When a free-standing 2D crystal of Ga<sub>2</sub>S<sub>2</sub>Te in R-3m (thickness 1 layer) is calculated with HSE06+D3(BJ), the E<sub>vac</sub> − E<sub>F</sub> is 5.39 eV. When In3Ga2P4Sb in R3m is calculated with PET-OMAD-S (machine-learned potential), the V/N is 24.8 Å³ per atom. We ran r²SCAN+rVV10 on tantalum incorporated on the scandium sublattice (Ta<sub>Sc</sub>) in wolframite-type scandium orthoniobate (1 in every 4 substituted) and found that its net magnetic moment of the simulation cell (spin only) is 2 Bohr magnetons and its maximum spin magnetic moment on a single atom is 0.455 Bohr magnetons. When a (0 1 0)-oriented Ag<sub>2</sub>GeSTe<sub>2</sub> surface in Cmc2<sub>1</sub> (d<sub>slab</sub> = 7.3 Å) is calculated with TM, the electron affinity is 4.39 eV. We ran hybrid DFT (HSE06) on the (100) surface of BaCu2P2 in P4/nmm (8.5 Å film) (remark: doubtful: it includes the strain energy of another functional's geometry) and found that its surface energy γ is 0.72 J/m2. When platinum incorporated on the nickel sublattice (Pt<sub>Ni</sub>) in Pd<sub>3</sub>Ni<sub>3</sub>In<sub>14</sub> in R3m (1 in every 6 substituted) is calculated with r²SCAN+rVV10, the substitution energy E<sub>sub</sub> is -1.13 eV. We ran DFT (PBEsol) on tantalum incorporated on the hafnium sublattice (Ta<sub>Hf</sub>) in HfPt<sub>3</sub>Pd<sub>4</sub> in C2/m (1 in every 4 substituted) (remark: doubtful: it relaxed to a cell whose proportions differ from the given one's by over 8%) and found that its DOS within ~0.4 eV of E<sub>F</sub> is 0.820 states/eV per atom. We ran DFT (PBEsol) on Sc<sub>6</sub>Sn<sub>2</sub>N in Fm-3m and found that its V/N is 19.5 Å³ per atom. When a (11-20)-oriented ScAuGa surface in P6<sub>3</sub>/mmc (d<sub>slab</sub> = 6.6 Å) is calculated with hybrid DFT (HSE06) (remark: doubtful), the DOS within ~0.2 eV of E<sub>F</sub> is 0.580 states/eV per atom. When HfCoSi in Pnma is calculated with DFT (PBEsol), the DOS within ~0.4 eV of E<sub>F</sub> is 0.685 states/eV per atom. We ran DFT (r2SCAN) on Sc4GeO8 in C2/m and found that its m<sub>e</sub>* is 0.95 mₑ. When manganese incorporated on the magnesium sublattice (Mn<sub>Mg</sub>) in MgCN<sub>2</sub> (magnesium carbodiimide) in R-3m (1 in every 8 substituted) is calculated with DFT (r2SCAN), the computed largest E<sub>g</sub> near the Fermi energy is 2.826 eV and the computed energy of the lowest unoccupied state relative to the highest occupied state is 2.826 eV. When a (1 1 0)-oriented Pt<sub>3</sub>Cu surface in P4/mmm (d<sub>slab</sub> = 9.7 Å) is calculated with HISS (remark: doubtful: it includes the strain energy of another functional's geometry), the surface energy γ is 1.97 J/m2. We ran SevenNet-0 (machine-learned potential) on a neutral molybdenum-on-tungsten antisite (Mo<sub>W</sub>) (site 1 of 2) in NbW<sub>2</sub>MoTe<sub>8</sub> in P3m1 (36-atom supercell, elemental reference states) (remark: doubtful: it includes the strain energy of another functional's geometry) and found that its E<sub>form</sub> is -0.52 eV. When a (1 0 0)-oriented surface of AgZnPO<sub>4</sub> (silver zinc phosphate) in I-4 (d<sub>slab</sub> = 7.7 Å) is calculated with hybrid DFT (HSE06), the surface energy γ is 0.54 J/m2. When Cd substituting for Cu in Pd5AuCu2 in I4/mmm (12.5% Cd) is calculated with vdW-DF-cx, the DOS within ~0.4 eV of E<sub>F</sub> is 0.859 states/eV per atom.